B4 MgS
functional: GW (G0W0@r2SCAN)
calculated electronic band gap: 5.60 eV